Simulation summary

Q: What does r²SCAN give for La2IrPt3Sb4 [P-4m2]?
A: The CIELAB lightness L* is 75, the CIELAB a* is -2, the CIELAB yellow-blue coordinate b* is 3 and the metric chroma C*ab is 3.